{"compound": "carbon", "space_group": "#227", "system": "P_C-C_i complex", "method": "HSE06 hybrid DFT", "remark": "P_C–C_i(+1) is lower with its parts further apart; another spin is within 0.1 eV", "net spin moment (charge +1) [μB]": 0}
{"compound": "ZnGeAsP", "space_group": "#9", "system": "point defect V_P", "method": "DD-RSH-CAM", "remark": "further charges may be stable", "transition level above valence band (+1/0) [eV]": 0.53, "transition level below conduction band (+1/0) [eV]": 1.16, "transition level above valence band (0/-1) [eV]": 0.79, "transition level below conduction band (0/-1) [eV]": 0.90, "transition level above valence band (-1/-3) [eV]": 1.62, "transition level below conduction band (-1/-3) [eV]": 0.07}
{"compound": "Mg2SeO3F2", "space_group": "#62", "system": "point defect H_i", "method": "DD-RSH-CAM", "transition level above valence band (+1/0) [eV]": 4.54, "transition level below conduction band (+1/0) [eV]": 4.59, "transition level above valence band (0/-1) [eV]": 5.35, "transition level below conduction band (0/-1) [eV]": 3.78}
{"compound": "diamond cubic silicon", "system": "Au_Si-Mn_i complex", "method": "HSE06 hybrid DFT", "binding energy (positive if they attract) (Fermi level at the valence band's top) [eV]": 0.83, "binding energy (positive if they attract) (Fermi level at mid-gap) [eV]": 1.54, "binding energy (positive if they attract) (Fermi level at the conduction band's bottom) [eV]": 1.79, "binding energy (positive if they attract) (between neutral defects) [eV]": 1.92}